{"formula": "(001) TiAu₂ surface", "sg": "I4/mmm, tetragonal", "case": "4.2 Å thick film", "xc": "DFT-PBEsol", "magnetic moment per atom [μB per atom]": 0.14}
{"formula": "(001) aragonite-type lead(II) carbonate surface", "case": "17.1 Å thick film", "xc": "PET-MAD-S 1.6 (machine-learned potential)", "surface formation energy [J m-2]": 0.34}
{"formula": "ordered Ga₀.₇₅Al₀.₂₅P₀.₂₅As₀.₇₅", "sg": "Pm, monoclinic", "case": "neutral Al-site vacancy, supercell of 32 atoms", "xc": "DFT-PBEsol", "remark": "doubtful: the moment doesn't fit the electron count, so bands are partly filled on this k-mesh", "net spin magnetisation per cell [μ_B]": 1.876, "maximum local spin moment [μ_B]": 0.146}
{"formula": "Ge3Sn", "sg": "P3m1", "case": "Al substituting for Ge (next to 1 Ge and 3 Sn), 1 in 27", "xc": "BLYP", "mean density of states in a window of roughly ±0.4 eV centred on EF [states/eV per atom]": 0.120}
{"formula": "β-moly disilicide", "sg": "P6₂22, hexagonal", "case": "neutral Mo-site vacancy, in the silicon-rich limit, using a cell of 27 atoms", "xc": "MACE-MPA-0 (machine-learned potential)", "formation energy [eV]": 1.45}
{"formula": "BiGaO₃", "sg": "R3c, rhombohedral", "xc": "DFT (LDA)", "calculated largest Eg near the Fermi energy [eV]": 2.809, "calculated gap between the highest occupied and lowest unoccupied levels [eV]": 2.809}
{"formula": "ordered Sn₀.₂₅Si₀.₇₅C", "sg": "P3m1, trigonal", "case": "neutral Sn-site vacancy, 32-atom supercell, -1.5% in-plane biaxial strain, (0001)-oriented in the ordered crystal's frame", "xc": "DFT-PBEsol", "average outward displacement of the defect's nearest neighbors [Å]": -0.070, "maximum displacement of a host atom from its unrelaxed position [Å]": 0.164}
{"formula": "InGaO3", "sg": "R-3", "xc": "DFT-PBEsol", "low-frequency dielectric constant": 14.1}